Simulation summary

The (110) facet of MgCa2Li (space group No. 225) (t_film = 11.2 Å) was studied in DFT (PBE), where its mean NN distance equals 3.323 Å, its slab thickness between the outermost nuclei equals 8.272 Å and its minimum nearest-neighbour distance equals 3.312 Å.
Within DFT (PBEsol), the (11-20) facet of Ag3Au (space group No. 166) (t_film = 5.7 Å) is found to have a mean NN distance of 2.760 Å, a slab thickness between the outermost nuclei of 4.153 Å and a minimum nearest-neighbour distance of 2.726 Å.
The (001) facet of Ta3Ge2Si4 (space group No. 21) (t_film = 6.6 Å) was studied in DFT (PBEsol), where its mean NN distance equals 2.601 Å, its slab thickness between the outermost nuclei equals 4.645 Å and its minimum nearest-neighbour distance equals 2.577 Å.
Within r2SCAN meta-GGA, the (010) facet of WVSi4 (space group No. 65) (t_film = 11.7 Å) is found to have a mean NN distance of 2.515 Å, a slab thickness between the outermost nuclei of 10.16 Å and a minimum nearest-neighbour distance of 2.471 Å.
A sheet of HfNCl (space group Pmmn) (1 layer) was studied in PBE+D3(BJ), where its mean NN distance equals 2.287 Å, its geometric thickness (center to center of the outermost atoms) equals 5.602 Å, its cell length a equals 3.484 Å and its lattice constant b equals 4.137 Å.
The (010) surface of VW2N3 (space group Amm2) (4.3 Å film) was studied in DFT (PBE), where its mean NN distance equals 2.057 Å, its slab thickness between the outermost nuclei equals 2.731 Å and its minimum nearest-neighbour distance equals 1.985 Å.
The (11-20) facet of HfCdO3 (space group No. 161) (t_film = 5.5 Å) was studied in DFT (PBEsol), where its mean NN distance equals 2.022 Å, its slab thickness between the outermost nuclei equals 4.683 Å and its minimum nearest-neighbour distance equals 1.943 Å.
The (111) facet of L12 Ni3Mn (t_film = 8.1 Å) was studied in DFT (PBEsol), where its mean NN distance equals 2.446 Å, its slab thickness between the outermost nuclei equals 6.201 Å and its minimum nearest-neighbour distance equals 2.440 Å.
Within DFT (PBE), the (110) surface of CoTe2 (space group Pa-3) (8.9 Å film) is found to have a mean NN distance of 2.517 Å, a slab thickness between the outermost nuclei of 8.692 Å and a minimum nearest-neighbour distance of 2.441 Å.
Within DFT (PBE), the (100) facet of ZnLaSbO (space group No. 129) (t_film = 4.2 Å) is found to have a mean NN distance of 2.436 Å, a slab thickness between the outermost nuclei of 3.301 Å and a minimum nearest-neighbour distance of 2.239 Å.
Within DFT (PBE), the (11-20) facet of Sn5S2Se3 (space group No. 166) (t_film = 8.4 Å) is found to have a mean NN distance of 2.730 Å, a slab thickness between the outermost nuclei of 6.582 Å and a minimum nearest-neighbour distance of 2.653 Å.
Within DFT (PBE), the (010) facet of IrTiO4 (space group No. 65) (t_film = 9.8 Å) is found to have a mean NN distance of 1.944 Å, a slab thickness between the outermost nuclei of 9.057 Å and a minimum nearest-neighbour distance of 1.826 Å.
Within DFT (PBEsol), the (001) facet of TiZrO4 (space group No. 13) (t_film = 10.2 Å) is found to have a mean NN distance of 1.931 Å, a slab thickness between the outermost nuclei of 8.630 Å and a minimum nearest-neighbour distance of 1.802 Å.
The (10-10) surface of ScInGa2O6 (space group P-3m1) (8.6 Å film) was studied in DFT (PBEsol), where its mean NN distance equals 1.950 Å, its slab thickness between the outermost nuclei equals 7.991 Å and its minimum nearest-neighbour distance equals 1.814 Å.
The (110) facet of SnPtMgLi (space group No. 216) (t_film = 9.1 Å) was studied in DFT (PBEsol), where its mean NN distance equals 2.700 Å, its slab thickness between the outermost nuclei equals 8.850 Å and its minimum nearest-neighbour distance equals 2.587 Å.
The (010) facet of SrSiN2 (space group No. 14) (t_film = 3.6 Å) was studied in DFT (PBEsol), where its mean NN distance equals 1.844 Å, its slab thickness between the outermost nuclei equals 2.243 Å and its minimum nearest-neighbour distance equals 1.638 Å.